DFT results

amorphous Ga-Zn oxide (Ga:Zn = 1:1), Ga atom (with a share of the trapped electrons; neighbours O at 1.85, 1.97 and 2.00 Å; nearest metal Zn at 2.40 Å; 1.68 Å from the defect) at an O vacancy (charge 0; the missing O was bonded to 2 Ga and 1 Zn; nearest metals Zn at 1.4 Å, Ga at 1.7 Å, Ga at 3.0 Å, Ga at 3.1 Å and Ga at 3.4 Å) / LAK on r2SCAN geometries (remark: such values missed their lab check; a learned potential made the glass) / gallium-71 quadrupolar coupling C_Q: -30.8 MHz / EFG asymmetry parameter η: 0.45
amorphous In-Ga-Zn oxide (In:Ga:Zn = 1:4:1), Ga atom (with a share of the trapped electrons; neighbours O at 1.97, 2.01 and 2.04 Å; nearest metal Zn at 2.90 Å; 1.65 Å from the defect) at an O vacancy with one H 3.1 Å away (charge -1; as H on metal; the missing O was bonded to 3 Ga; the metals nearest to the vacant site are Ga at 1.6 Å, Ga at 2.3 Å, Ga at 2.6 Å, Ga at 3.0 Å and Zn at 3.2 Å) / HSE06 on r2SCAN geometries (remark: such values missed their lab check; a learned potential made the glass; it may ionize in a larger cell; metals trap two of the electrons, and in HSE06 such forms are almost never as stable as charge +1; includes a lasting rearrangement of the glass) / gallium-71 quadrupolar coupling C_Q: -22.5 MHz / EFG asymmetry parameter η: 0.08
amorphous ternary oxide containing gallium and zinc in a mole ratio of 5 to 1, Ga atom (bonded to 4 O at 1.81 to 1.85 Å) (the 2nd highest in coupling of 3 such), defect-free quenched configuration #6 / LAK on r2SCAN geometries (remark: such values missed their lab check; a learned potential made the glass) / gallium-71 quadrupolar coupling C_Q: -7.3 MHz
amorphous ternary oxide containing indium and gallium in a mole ratio of 1 to 5, Ga atom (with a share of the trapped electrons; neighbours O at 1.87, 1.91 and 1.96 Å; nearest metal Ga at 2.66 Å; 1.73 Å from the defect) at an O vacancy (charge 0; the missing O was bonded to 1 In and 2 Ga; nearest metals Ga at 1.5 Å, Ga at 1.7 Å, In at 2.2 Å, Ga at 3.5 Å and Ga at 3.6 Å) / LAK on r2SCAN geometries (remark: such values missed their lab check; a learned potential made the glass) / gallium-71 quadrupolar coupling C_Q: 20.4 MHz / EFG asymmetry parameter η: 0.50
amorphous Ga2O3 (a-Ga2O3), Ga atom (bonded to 5 O; 3.27 Å from the defect) at interstitial H (charge -1; as H on metal; nearest metals Ga at 1.5 Å, Ga at 2.4 Å, Ga at 3.1 Å, Ga at 3.2 Å and Ga at 3.3 Å) / LAK on r2SCAN geometries (remark: such values missed their lab check; a learned potential made the glass; usually not the lowest form at this charge) / gallium-71 quadrupolar coupling C_Q: 7.6 MHz
amorphous In-Ga oxide (In:Ga = 1:1), Ga atom (bonded to 4 O at 1.79 to 1.91 Å), defect-free, quenched sample 7 / r2SCAN with semicore states (remark: such values missed their lab check; a learned potential made the glass) / gallium-71 quadrupolar coupling C_Q: 22.5 MHz
amorphous multicomponent oxide with In, Ga and Zn cations in a mole ratio of 2:3:1, Ga atom (bonded to 5 O; 3.65 Å from the defect) at an O vacancy holding two H (charge +2; as one H on metal and a hydroxyl; the missing O was bonded to 1 In, 2 Ga and 1 Zn; nearest metals Ga at 1.8 Å, Ga at 2.3 Å, In at 2.4 Å, Zn at 2.8 Å and Ga at 3.4 Å) / LAK on r2SCAN geometries (remark: such values missed their lab check; a learned potential made the glass) / gallium-71 quadrupolar coupling C_Q: 10.0 MHz